We ran r²SCAN+rVV10 on PbMn2I6 (C2/m) and found that its largest atomic spin magnetic moment is 4.646 μB.
We ran MS-PBEl on phosphorus replacing nitrogen (next to 6 Hf) in Hf$_{3}$ZrCN$_{2}$ (R3m) (1 in 8) (remark: doubtful: it includes the strain energy of another functional's geometry) and found that its substitution energy is 2.24 eV.
We ran HSE06 on RbGdTe$_{4}$(100) (P4/nbm) (6.8 Å film) and found that its EA is 3.71 eV.
We ran r2SCAN on indium replacing calcium in Ca$_{2}$Nb$_{2}$O$_{7}$ (C2/m) (1 in 6) and found that its a-axis length is 6.758 Å, its lattice parameter b is 9.586 Å, its c is 5.471 Å, its average distance from the dopant site to its 6 nearest neighbors is 2.247 Å and its ΔV$_{atom}$/V$_{atom}$ is -1.035 %.
We ran PBEsol on Mg$_{4}$CuO$_{5}$ (I4/m) (remark: doubtful) and found that its volume per atom is 9.3 Å3/atom.
We ran PBEsol on Pt$_{8}$In (I4/mmm) and found that its enthalpy of formation is -0.16 eV atom⁻¹.
We ran PBEsol+DMFT on Co$_{10}$Ni$_{5}$Pt (Immm) and found that its max. long-lived d moment (PM state) is 1.066 μB, its largest instantaneous d-electron local moment is 1.698 μB and its effective mass enhancement is 2.709.
When arsenic replacing selenium in a sheet of Th$_{2}$S$_{2}$SeH$_{2}$ (1 in 4) is calculated with PBEsol, the net magnetic moment of the simulation cell (spin only) is 1 μB and the largest atomic spin magnetic moment is 0.270 μB.